DFT results

GGA-PBEsol gives the Σ77 (645)[11-2] symmetric tilt grain boundary in fcc Cu (remark: the same calculation in r2SCAN missed its lab check) a grain-boundary energy, γ<sub>GB</sub> of 0.841 J m⁻².

r²SCAN+rVV10 predicts that the reaction In(acac)2* + F* + Hacac(g) → In(acac)3* + HF(g) at a top In atom (originally bonded to 3 O and 3 F) on fluorinated bixbyite In2O3(111), with 3.4 F per nm² (1.78 nm² cell) (remark: not checked against measurements; a state may be metastable) has a ΔE<sub>rxn</sub> for the ligand-uptake step of 0.58 eV.

ωB97M-V//ωB97X-D3(BJ) gives the gas-phase ion-pair formation e⁻ + GaMe3(C2H4) → GaMe3⁻ + C2H4⁺ + e⁻ (remark: not checked against measurements) a thermochemical threshold at 0 K of 10.65 eV.

HSE06 on r²SCAN geometries predicts that the Si vacancy at the Lomer edge dislocation in silicon (Si) in Fd-3m (Burgers vector 1/2⟨110⟩, line along ⟨110⟩, glide plane (001), core structure: 5/7 ring, one defect per 15.4 Å of line) (remark: the same calculation in r2SCAN missed its lab check; the crystal between the cell's cores is strongly sheared) has a dislocation binding energy of the defect with charge 0, positive if attractive of 2.23 eV.

PBE0-D3(BJ) predicts that gaseous Ti(C5Me5)(NH2)3 has a magnitude of the dipole moment of 1.09 D, a HOMO level of -6.07 eV, a calculated H-L gap of 5.73 eV, a zero point energy of 783.4 kJ mol⁻¹, a S°(298 K) of 592 J/(mol K) and a strongest IR band position (harmonic) of 682 cm-1.

DD-r²SCAN + one-dimensional multiphonon theory with HSE06 coupling predicts that Nb on Hf's site next to a vacancy of O in monoclinic HfO2 in P21/c (on the O site with 4 Hf neighbours at a mean 2.20 Å, net spin 2 μB at charge -1 and 1 μB at charge -2) (remark: such values missed their lab check badly, and real capture can be far faster) has a direct multiphonon-emission cross section for conduction-band electron capture at 300 K, q = -1 of 6.8e-17 cm².

r²SCAN on r²SCAN+rVV10 geometries predicts that one N2 molecule in amorphous Si<sub>28</sub>B<sub>24</sub>N<sub>54</sub>C<sub>8</sub>H<sub>10</sub> cell representing SiBCN with 8 at.% H (remark: not checked against measurements; the glass is a bond-switching model; for the intact gas, which may also react with the glass; in some cells counted from a lower form of the glass) has an incorporation energy at the lowest-energy site (relative to the isolated gas species, negative if bound, median of 5 supercells) of -0.06 eV.

PBEsol + SOC + Boltzmann transport gives P-3m1 Pt2Al3(01-12) with one adsorbed H atom per cell (surface cell area 151 Å²) (remark: the same calculation in r2SCAN missed its lab check on pure metals) a diffusivity of surface scattering, 1 - p (0 if perfectly specular) of 0.589, an excess resistivity × film thickness per surface, thick-film limit, mean over current directions of 17.60 μΩ cm nm, a resistivity size-effect coefficient per surface, Δρ × t, thick-film limit, transport along [2-1-10] of 5.05 μΩ cm nm, a resistivity size-effect coefficient per surface, Δρ × t, thick-film limit, transport along [01-1-1] of 30.44 μΩ cm nm, a per-defect diffuse scattering cross section of 6.9 Å² and an excess ρ·t over the clean surface for a normalized defect density of 1 nm⁻² of 2.06 μΩ cm nm.

r²SCAN-D4//ωB97X-D3(BJ) predicts that the reaction FeCl<sub>2</sub>(CO)(g) + e⁻ → FeCl(CO)⁺(g) + Cl(g) + 2e⁻ (remark: not checked against measurements) has a thermochemical threshold at 0 K of 11.94 eV.

transition-state theory on HSE06-D3(BJ)//r²SCAN+rVV10 predicts that methoxo(methyl)bis(methylcyclopentadienyl)hafnium adsorbed on amorphous MoO<sub>3</sub> with 4.1 OH/nm² (model of the native oxide on Mo) (surface cell area 1.46 nm², p = 10 Pa) (remark: not checked against measurements; a lower, reacted state exists; an electron probably moves on adsorption; one patch of a glass that a learned potential made) has a log10 of the equilibrium fractional coverage of the molecular (non-dissociated) precursor state at 250 °C, ignoring its reactions of -7.2.

harmonic transition-state theory on optB88-vdW//rev-vdW-DF2 gives the reaction Ru(C2H5)Cl3* + H* → RuCl3* + C2H6* on Ru(0001) (remark: the same calculation in rev-vdW-DF2 missed its lab check on barriers; only an estimate, as no saddle converged; further bonds break past the saddle) a log10 of the forward rate constant in s⁻¹ at 200 °C, per site at unit coverages of 4.9, a log10 of the forward rate constant in s⁻¹ at 300 °C, per site at unit coverages of 6.6, a log10 of the forward rate constant in s⁻¹ at 400 °C, per site at unit coverages of 7.7 and a 300 °C reverse rate constant per site at unit coverages, log10(k/s⁻¹) of 8.3.

ωB97M-V//ωB97X-D3(BJ) gives the gas-phase reaction RuO4 + Si(OH)(OSiH3)3 → RuO3(OSi(OSiH3)3)(OH) (second reactant: a molecular model of a lone silanol; surface modeled: silica) a ratio of the Eckart tunneling-corrected to the uncorrected rate constant for the highest TS at 100 °C of 1.8, a ratio of the Eckart tunneling-corrected to the uncorrected rate constant for the highest TS at 200 °C of 1.4, a ratio of the Eckart tunneling-corrected to the uncorrected rate constant for the highest TS at 300 °C of 1.3 and a ratio of the Eckart tunneling-corrected to the uncorrected rate constant for the highest TS at 400 °C of 1.2.

ωB97M-V//ωB97X-D3(BJ) predicts that the gas-phase dissociation AlCl(NMe3) → AlCl + NMe3 (remark: not checked against measurements) has a bond dissociation energy (BDE) at 0 K of 0.59 eV.

HSE predicts that the Li<sub>Ga</sub>-V<sub>N</sub> associate in gallium nitride (GaN) (most favourable atomic arrangement for each defect charge) (remark: not checked against measurements) has a lowest principal elastic dipole moment at charge -1 and E<sub>F</sub> = E<sub>v</sub> (positive sign: defect expands the lattice) of -4.7 eV, a middle eigenvalue of the elastic dipole tensor, charge state -1, E<sub>F</sub> at the valence band maximum (positive for lattice expansion) of -4.7 eV and a P<sub>max</sub>(q = -1, E<sub>F</sub> = E<sub>VBM</sub>), largest eigenvalue of the elastic dipole tensor (positive = expansion) of 1.1 eV.

rev-vdW-DF2 predicts that SiI<sub>4</sub> on the Si-terminated (111) surface of NiSi<sub>2</sub> (remark: an adsorbate has partly split) has a shortest I–Si bond length between adsorbate and surface of 2.63 Å and a length of the longest I-Si bond within the adsorbed species of 3.04 Å.

r²SCAN predicts that a Ga atom (bonded to 5 O; 3.29 Å from the defect) at interstitial H (charge +1; as a hydroxyl; nearest metals Zn at 2.2 Å, Zn at 2.4 Å, Zn at 2.7 Å, In at 2.7 Å and In at 2.9 Å) in amorphous InGaZnO4 (remark: not checked against measurements; a learned potential made the glass; without the cell's charged background, about 0.2 eV higher per unit of positive charge; with the core hole its sign may differ) has a Ga 1s XPS binding energy shift (initial-state approximation) referenced to the mean of all Ga sites in the defect-free film of 0.34 eV and a ΔE<sub>B</sub>(Ga 1s, initial state) with respect to the same site in the defect-free cell of 0.03 eV.